With r²SCAN+D3(BJ), we obtain for HfTi2S6 in C2/m, monoclinic a maximum zone-centre vibrational frequency of the computational cell of 370.4 cm⁻¹.
With rVV10, we obtain for PbSnS2 in Cm, monoclinic a maximum zone-centre vibrational frequency of the computational cell of 232.9 cm⁻¹.
With r²SCAN, we obtain for Cd3Te2Se in Cm a maximum zone-centre vibrational frequency of the computational cell of 174.9 cm⁻¹ and a mixing energy relative to CdSe and CdTe in the R3m structure of 13.20 meV atom⁻¹.
With PET-OMAD-S (machine-learned potential), we obtain for AgAl in P4/nmm, tetragonal a maximum zone-centre vibrational frequency of the computational cell of 311.3 cm⁻¹.
With r²SCAN+D3(BJ), we obtain for As5P3 in P1, triclinic a maximum zone-centre vibrational frequency of the computational cell of 372.4 cm⁻¹ and a ΔE_mix vs. Cmce P and Cmce As of 36.21 meV atom⁻¹.
With PET-OMat-S (machine-learned potential), we obtain for Zr7TiN4 in Imm2, orthorhombic a maximum zone-centre vibrational frequency of the computational cell of 523.9 cm⁻¹ and a mixing energy relative to Zr2N and Ti2N in the P42/mnm structure of 20.86 meV atom⁻¹.
With PBE0, we obtain for BaSrMo2O8 in Pm a maximum zone-centre vibrational frequency of the computational cell of 958.2 cm⁻¹ and a mixing energy relative to BaMoO4 and SrMoO4 in the P21/m structure of 10.32 meV atom⁻¹.
With r²SCAN, we obtain for FrCsPtH2 in Cmcm a maximum zone-centre vibrational frequency of the computational cell of 1978 cm⁻¹ and a mixing energy relative to Fr2PtH2 and Cs2PtH2 in the I4/mmm structure of 0.565 meV atom⁻¹.
Calculations on Pd10CdIn in C2/m, monoclinic with HSE06 yield a maximum zone-centre vibrational frequency of the computational cell of 209.8 cm⁻¹ and a mixing energy relative to Pd5In and Pd5Cd in the Cmmm structure of -2.792 meV atom⁻¹.
Calculations on Ti2NbCoIr2Al6 in Amm2, orthorhombic with SevenNet-l3i5 (machine-learned potential) (remark: doubtful: it relaxed to a cell whose proportions differ from the given one's by over 8%) yield a maximum zone-centre vibrational frequency of the computational cell of 382.0 cm⁻¹ and a mixing energy relative to Ti3CoIr2Al6 and Nb3CoIr2Al6 in the Cmmm structure of -3.930 meV atom⁻¹.
With GGA-PBEsol, we obtain for KMgCdInSe2S2 in C2, monoclinic a maximum zone-centre vibrational frequency of the computational cell of 320.5 cm⁻¹ and a mixing energy relative to KCd2InSe2S2 and KMg2InSe2S2 in the Fmm2 structure of 1.877 meV atom⁻¹.
Calculations on NaLi2AgHfS4 in P-42m with GGA-PBEsol yield a maximum zone-centre vibrational frequency of the computational cell of 431.1 cm⁻¹ and a mixing energy relative to NaAg3HfS4 and NaLi3HfS4 in the P-43m structure of -6.084 meV atom⁻¹.
Calculations on TeSe3O8 in Ama2, orthorhombic with HSE06+D3(BJ) yield a maximum zone-centre vibrational frequency of the computational cell of 940.8 cm⁻¹.
With vdW-DF3-opt1, we obtain for Mo2WB6 in R-3m, rhombohedral (remark: doubtful: the cells may differ in a second way, such as a distortion that only some of them made, so their differences needn't come from the stated change) a maximum zone-centre vibrational frequency of the computational cell of 893.1 cm⁻¹.
With GFN1-xTB (tight binding), we obtain for SnPbGe7Si in Cm a maximum zone-centre vibrational frequency of the computational cell of 332.7 cm⁻¹.
Calculations on RbCsZn2As2 in P-3m1, trigonal with GGA-PBEsol yield a maximum zone-centre vibrational frequency of the computational cell of 234.4 cm⁻¹.